Computed values

| Compound | Symmetry | Case | Functional | Remark | Magnetic moment [μB per atom] |
|---|---|---|---|---|---|
| LaFe$_{3}$CoB | P6/mmm, hexagonal | - | PBE | - | 1.1 |
| cesium manganese chloride | R$\bar{3}$m, rhombohedral | -3% uniaxial strain along [1-100] | PBE | not the ground state | 1.0 |
| CsCuCoF5 | C2/c | - | r2SCAN | - | 0.0 |
| LuEu2Ni7C2 | P63/mmc | - | PBE+U | - | 1.2 |
| Mo2ReS8Ti | P3m1 | at the lattice parameters of ZrMo2ReS8 | r2SCAN | - | 0.1 |
| LiCrW$_{2}$O$_{8}$ | C2/c, monoclinic | - | PBE+U | - | 0.2 |
| EuInAlO$_{4}$ | C2, monoclinic | - | PBE+U | - | 1.0 |
| Ba$_{2}$ZrMnO$_{6}$ | P4/mmm, tetragonal | - | r2SCAN+rVV10 | not the ground state | 0.3 |
| manganese telluride | P6$_{3}$/mmc, hexagonal | at 3 GPa | PBE | - | 2.0 |
| alpha-manganese sulfide | - | - | PBEsol | not the ground state | 2.2 |
| S2Se2VW | P3m1 | at 1.5 GPa | optB86b-vdW | - | 0.1 |
| WReSe$_{3}$Te | P3m1, trigonal | - | vdW-DF | - | 0.0 |
| Fe3CoPt3Ni5 | Pmm2 | -2.25% biaxial strain in the (001) plane, other dimensions held | PBE | - | 1.2 |
| Fe$_{5}$Pt$_{3}$ | Im$\bar{3}$m, cubic | on the lattice of Fe5Co3 | PBEsol | - | 1.8 |
| W3ReSe8 | P-6m2 | -0.8% uniaxial strain along [11-20] | LDA | - | 0.0 |
| Fe$_{2}$Co$_{3}$Ni$_{3}$ | P4mm, tetragonal | +3% biaxial strain in the (001) plane, other dimensions held | PBEsol | - | 1.5 |